Calculated properties

## Tl₂CuVS₄ (space group #70)
r²SCAN+rVV10 results
abs(CQ) for S: 6.58 MHz
highest nuclear quadrupole resonance frequency of sulfur: 3.29 MHz